DFT results

Within r2SCAN+rVV10, La2O2S(0001) on Th2N2Te(101), lattice match 2 is found to have a work of separation W_sep of 0.931 J/m^2, a smallest cross-interface atomic separation of 2.35 Å and a dipole-induced potential shift at the interface of 0.804 eV. BaF2(110) on ScNbO4(110) was studied in r2SCAN+rVV10, where its work of separation W_sep equals 0.666 J/m^2, its smallest cross-interface atomic separation equals 2.04 Å and its dipole-induced potential shift at the interface equals -1.79 eV. RuO2(110) on CuTe(001) was studied in r2SCAN+rVV10, where its work of separation W_sep equals 0.472 J/m^2, its smallest cross-interface atomic separation equals 2.69 Å and its Φ(RuO2) − Φ(CuTe) equals 0.997 eV. SrSn2As2(0001) on hexagonal BN(0001) was studied in r2SCAN+rVV10 (remark: this method failed a lab check: work of separation), where its work of separation W_sep equals 0.258 J/m^2.